Compound & System & Theory & Remark & Result \\
\hline
amorphous SiO2 with 4.1 OH per nm² & MoCl5 adsorbed on a full inhibitor layer of 1,3-diisopropylimidazol-2-ylidene (bound by IiPr + H* → C9H17N2*; 0.7 per nm²), 1.45 nm² cell, gas at 10 Pa & transition-state theory on HSE06-D3(BJ)//r²SCAN+rVV10 & not checked against measurements; one patch of a glass that a learned potential made; the slab has a lower form; with estimated vibrations & log₁₀ of the equilibrium fractional surface coverage of the undissociated molecule at 400 °C, reactions excluded 0.0 \\
clean TiN(100) surface & tricarbonyl(2,3-dimethylbutadiene)ruthenium adsorbed on a full inhibitor layer of acetic acid (bound by AcOH → C2H3O2* + ½ H2; 5.6 per nm²), less one molecule per cell,, 1.78 nm² surface unit cell, gas-phase pressure of 10 Pa & transition-state theory on rev-vdW-DF2//r²SCAN+rVV10 & not checked against measurements; with estimated vibrations & log₁₀ of the equilibrium fractional surface coverage of the undissociated molecule at 250 °C, reactions excluded -7.1 \\
bare ruthenium(0001) & TiCl4 adsorbed, 1.01 nm² surface unit cell, gas-phase pressure of 10 Pa & transition-state theory on rev-vdW-DF2//r²SCAN+rVV10 & this method missed its lab check on desorption & log₁₀ of the equilibrium fractional surface coverage of the undissociated molecule at 250 °C, reactions excluded 0.0 \\
amorphous Al2O3 with 7.2 OH per nm² & MoO2Cl2 adsorbed on a full inhibitor layer of butyltrihydroxysilane (bound by Si(nBu)(OH)3 + OH* → SiC4H11O3* + H2O; 3.6 per nm²), less one molecule per cell,, 1.11 nm² cell, gas at 10 Pa & transition-state theory on ωB97M-V//r²SCAN+rVV10 & not checked against measurements; one patch of a glass that a learned potential made; the reference layer relaxed to a lower form; the slab has a lower form; with estimated vibrations & log₁₀ of the equilibrium fractional surface coverage of the undissociated molecule at 400 °C, reactions excluded -7.2 \\
amorphous HfO2 with 6.7 OH per nm² & tetrakis(ethylmethylamido)hafnium adsorbed on a full inhibitor layer of butylphosphonic acid (bound by BuPO3H2 + OH* → PC4H10O3* + H2O; 3.3 per nm²), 1.19 nm² cell, gas at 10 Pa & transition-state theory on r²SCAN+rVV10 & not checked against measurements; one patch of a glass that a learned potential made; with estimated vibrations & log₁₀ of the equilibrium fractional surface coverage of the undissociated molecule at 250 °C, reactions excluded -9.8 \\
bare molybdenum(110) & triisobutylaluminium adsorbed, 1.54 nm² surface unit cell, gas-phase pressure of 10 Pa & transition-state theory on r²SCAN+rVV10 & - & log₁₀ of the equilibrium fractional surface coverage of the undissociated molecule at 250 °C, reactions excluded 0.0 \\
Si(110):H with one Si–H bond per top-layer atom & methylsilane adsorbed, 1.25 nm² surface unit cell, gas-phase pressure of 10 Pa & transition-state theory on HSE06-D3(BJ)//r²SCAN+rVV10 & not checked against measurements & log₁₀ of the equilibrium fractional surface coverage of the undissociated molecule at 250 °C, reactions excluded -8.3 \\
bare W(110) & Mo(C6H6)2 adsorbed on a full inhibitor layer of bis(dimethylamino)dimethylsilane (bound by SiMe2(NMe2)2 → SiC4H12N* + C2H6N*; 1.3 per nm²), 1.48 nm² cell, gas at 10 Pa & transition-state theory on optB88-vdW//r²SCAN+rVV10 & not checked against measurements; a structure isn't fully relaxed; with estimated vibrations & log₁₀ of the equilibrium fractional surface coverage of the undissociated molecule at 250 °C, reactions excluded -6.4 \\
bare copper(111) & (cyclopentadienyl)tris(dimethylamido)hafnium adsorbed on a full inhibitor layer of acetic acid (bound by AcOH → C2H3O2* + ½ H2; 6.7 per nm²), less one molecule per cell,, 1.48 nm² surface unit cell, gas-phase pressure of 10 Pa & transition-state theory on optB88-vdW//r²SCAN+rVV10 & not checked against measurements; with estimated vibrations & log₁₀ of the equilibrium fractional surface coverage of the undissociated molecule at 250 °C, reactions excluded -7.8 \\
clean (001) surface of C54-type TiSi₂ & tetrakis(dimethylamido)hafnium adsorbed on a full inhibitor layer of (dimethylamino)trimethylsilane (bound by SiMe3(NMe2) → SiC3H9* + C2H6N*; 1.3 per nm²), 1.57 nm² surface unit cell, gas-phase pressure of 10 Pa & transition-state theory on optB88-vdW//r²SCAN+rVV10 & not checked against measurements; the slab has a lower form; with estimated vibrations & log₁₀ of the equilibrium fractional surface coverage of the undissociated molecule at 250 °C, reactions excluded -7.3 \\
amorphous TiO₂ with 4.1×10¹⁴ OH/cm² & tetraisopropoxohafnium adsorbed, 1.46 nm² surface unit cell, gas-phase pressure of 10 Pa & transition-state theory on HSE06-D3(BJ)//r²SCAN+rVV10 & not checked against measurements; one patch of a glass that a learned potential made & log₁₀ of the equilibrium fractional surface coverage of the undissociated molecule at 250 °C, reactions excluded 0.0 \\
AlN(0001), with NH2 on three in four of the top Al atoms and NH3 on the rest, carrying the product of Mo(CO)6 → Mo(CO)5* + CO & H2 adsorbed, 1.00 nm² cell, gas at 10 Pa & transition-state theory on r²SCAN+rVV10 & not checked against measurements; the polar slab has an unscreened field & log₁₀ of the equilibrium fractional surface coverage of the undissociated molecule at 250 °C, reactions excluded -6.8 \\
amorphous Si₃N₄, surface groups: 4.3 NH₂/nm² + 4.3 NH/nm² & bis(ethylcyclopentadienyl)ruthenium adsorbed on a full inhibitor layer of 1,2,4-triazole (bound by triazole + NH2* → C2H2N3* + NH3; 3.4 per nm²), less one molecule per cell,, 1.16 nm² surface unit cell, gas-phase pressure of 10 Pa & transition-state theory on r²SCAN+rVV10 & not checked against measurements; one patch of a glass that a learned potential made; the slab has a lower form; with estimated vibrations & log₁₀ of the equilibrium fractional surface coverage of the undissociated molecule at 250 °C, reactions excluded -4.4 \\
a-WO₃ with 4.1 OH/nm² (W native oxide model) & tricarbonyl(trimethylenemethane)ruthenium adsorbed on a full inhibitor layer of butylphosphonic acid (bound by BuPO3H2 + OH* → PC4H10O3* + H2O; 1.4 per nm²), less one molecule per cell,, 1.46 nm² surface unit cell, gas-phase pressure of 10 Pa & transition-state theory on optB88-vdW//r²SCAN+rVV10 & not checked against measurements; one patch of a glass that a learned potential made; with estimated vibrations & log₁₀ of the equilibrium fractional surface coverage of the undissociated molecule at 250 °C, reactions excluded -5.7 \\
amorphous MoO₃ with 4.1 OH/nm² (model of the native oxide on Mo) & (dimethylamino)trimethylsilane adsorbed, 1.46 nm² surface unit cell, gas-phase pressure of 10 Pa & transition-state theory on r²SCAN+rVV10 & not checked against measurements; a lower, reacted state exists; an electron probably moves on adsorption; one patch of a glass that a learned potential made; the adsorbed molecule is an ion & log₁₀ of the equilibrium fractional surface coverage of the undissociated molecule at 250 °C, reactions excluded -5.5 \\
Cu2O(100) with 5.6 bridging OH per nm² (a model of copper's native oxide) & H2 adsorbed, 1.43 nm² cell, gas at 10 Pa & transition-state theory on rev-vdW-DF2//r²SCAN+rVV10 & not checked against measurements & log₁₀ of the equilibrium fractional surface coverage of the undissociated molecule at 250 °C, reactions excluded -7.2 \\
bare Co(0001) & MoO2Cl2 adsorbed on a full inhibitor layer of 3-hexyne (bound by hexyne → C6H9* + ½ H2; 3.4 per nm²), 1.47 nm² cell, gas at 10 Pa & transition-state theory on r²SCAN+rVV10 & not checked against measurements; with estimated vibrations & log₁₀ of the equilibrium fractional surface coverage of the undissociated molecule at 400 °C, reactions excluded -7.7 \\
bare cubic TaN(100), distorted & Mo(CO)6 adsorbed, 1.54 nm² surface unit cell, gas-phase pressure of 10 Pa & transition-state theory on rev-vdW-DF2//r²SCAN+rVV10 & not checked against measurements; a structure isn't fully relaxed; its electronic state is in doubt; the ideal slab's distortion is peculiar to this cell & log₁₀ of the equilibrium fractional surface coverage of the undissociated molecule at 250 °C, reactions excluded 0.0 \\